According to r2SCAN, the Ba-Rh-In compound BaRhIn5 [No. 123] has an electrons per atom (filled shells, In 5p) of 2.0 and a band centre from the Fermi level (filled shells, In 5p) of -2.59 eV. According to HSE06, MgZn4Co6O16 (magnesium zinc cobalt oxide) [No. 8] has a calculated least direct gap of 0.89 eV. At the r2SCAN level, PrNiSi2 (praseodymium nickel silicide) [No. 63] shows a nearest neighbours (Ni–Si) of 2.32 Å and a nearest neighbours (Pr–Si) of 3.11 Å. At the r2SCAN level, the Nb-Mn-Ru compound Nb2Mn3Ru [No. 194] shows a field gradient Vzz (Nb) of -1.19 ×10²¹ V/m², a field gradient's asymmetry (Nb) of 0.68, a quadrupole coupling size (Nb) of 9.17 MHz, a highest NQR line (Nb) of 1.47 MHz, a field gradient Vzz (Mn) of 2.24 ×10²¹ V/m² and a field gradient's asymmetry (Mn) of 0.26. At the r2SCAN level, Sc2AuAs (scandium gold arsenide) [No. 63] shows a states at the Fermi level per eV per atom of its element (Sc 3d) of 0.53, a states at the Fermi level per eV per atom of its element (Au 5d) of 0.050, a states at the Fermi level per eV per atom of its element (As 4s) of 0.003 and a states at the Fermi level per eV per atom of its element (As 4p) of 0.067. At the r2SCAN level, Ag3BiS3 (silver bismuth sulfide) [No. 161] shows a gap slope with pressure of -106 meV/GPa, a calculated gap slope with log volume of 3.22 eV, a calculated least direct gap slope with log volume of 2.47 eV and a hydrostatic bulk modulus of 30.4 GPa. According to r2SCAN, the La-Pt-Zn-Ga compound LaPtZn2Ga [No. 44] has a resistivity times mean free path along worst axis of 19.3 ×10⁻¹⁶ Ω m². According to r2SCAN, InGaRhS4 (indium gallium rhodium sulfide) [No. 74] has a colour CIELAB (L*) of 58, a colour CIELAB (a*) of -3, a colour CIELAB (b*) of -4 and a colour CIELAB (C*) of 5.